When the reaction Ni(Me-amd)2(g) + 4 (CH3)2NNH2(g) → Ni(s) + 2 C2H2(g) + 12 HCN(g) + 17 H2(g) (Me-amd: N,N'-dimethylacetamidinate) is calculated with CCSD(T) with measured sublimation enthalpies, the reaction enthalpy at 298 K is 16.45 eV.

We ran ωB97M(2) with measured sublimation enthalpies on the reaction Pt(MeCp)(CH3)3(g) + 10 H2(g) → Pt(s) + 9 CH4(g) (remark: the same calculation in ωB97M-V missed its lab check) and found that its reaction enthalpy at 298 K is -9.10 eV.

When the reaction 1/2 [CoCl2]2(g) + Si2Cl6(g) → Co(s) + 2 SiCl4(g) is calculated with ωB97M(2) with measured sublimation enthalpies (remark: the same calculation in ωB97M-V missed its lab check), the reaction enthalpy at 298 K is -1.86 eV.